Computed values

Compound  Case  Functional  Remark  log10(k_rev/s⁻¹) with zero-point energy correction at 125 °C  log10(k_rev/s⁻¹) with zero-point energy correction at 400 °C
near-interface Si dangling bond with three O neighbours in SiO2/Si(001) (model 2)  2.6 Å into the amorphous SiO2 from interface 1, total charge 0, reaction: Si-H + H2O → Si-OH + H2  HSE06 + transition-state theory with a kT/h prefactor  one path at one site in one model; the products have a lower arrangement; not checked against measurements  -20.2  -6.4
oxygen vacancy (V_O) close to the interface between amorphous SiO2 and amorphous InGaZnO4 (model 2)  0.5 Å into the amorphous SiO2 from interface 2, total charge +1, reaction: H in the O vacancy → the vacancy + H on a nearby anion  HSE06 + transition-state theory with a kT/h prefactor  one path at one site in one model; the products have a lower arrangement; the end differs between HSE06 and r2SCAN; not checked against measurements  3.3  7.5
an O vacancy near the interface of La-doped HfO2/SiO2 on Si(001)  4.8 Å into the amorphous HfO2 from interface 2, the first interface of SiO2 with HfO2, total charge +1, reaction: H in the O vacancy → the vacancy + H on a nearby anion  r²SCAN + transition-state theory with a kT/h prefactor  one path at one site in one model; the products have a lower arrangement; not checked against measurements  8.7  10.6
a Si dangling bond (backed by three O) near the interface of SiO2 on the polar faces of 4H-SiC  4.6 Å into the amorphous SiO2 from interface 1, the Si face, (0001), of 4H-SiC against SiO2, total charge 0, reaction: Si-Cl + H2O → Si-OH + HCl  RPBE + transition-state theory with a kT/h prefactor  one path at one site in one model; an end point may not be fully relaxed; a higher saddle may be missing; the path dips below its end; the products have a lower arrangement; not checked against measurements  -1.2  4.8